{"compound": "trigonal Na3Y4AgSe6S2", "space_group": "P3m1, #156", "method": "DFT-r2SCAN", "E_form [eV per atom]": -1.88}
{"compound": "orthorhombic LiFeVO4", "space_group": "Pnma, #62", "method": "r2SCAN+U", "bulk modulus K [GPa]": 85}
{"compound": "MgZnTeSe", "space_group": "R3m", "system": "(11-20) surface", "method": "DFT-r2SCAN", "γ_surf [J/m²]": 0.42}
{"compound": "monoclinic ordered MnGe0.5Si0.5", "space_group": "P2_1, #4", "method": "DFT-r2SCAN", "V/N [Å^3/atom]": 12.6}
{"compound": "rhombohedral RhRu3Te8", "space_group": "R-3, #148", "method": "DFT-r2SCAN", "E_form [eV per atom]": -0.40}
{"compound": "monoclinic Sc2(NH2)F5", "space_group": "C2, #5", "method": "derived from HSE06, and from the study of self-trapping (r2SCAN, with the carrier's self-interaction removed), with any spin-orbit correction", "theoretical bandgap with any SOC correction, minus the depth of the hole polaron level [eV]": 2.86}
{"compound": "Ag2HgGeS4", "space_group": "I-42m", "method": "DFT-r2SCAN", "high-frequency dielectric constant ε_∞ (r2SCAN)": 7.89}
{"compound": "Ni2GeSe", "space_group": "Pmma", "method": "r2SCAN+rVV10", "remark": "the magnetic order is undecided", "net spin moment [μB/atom]": 0.00}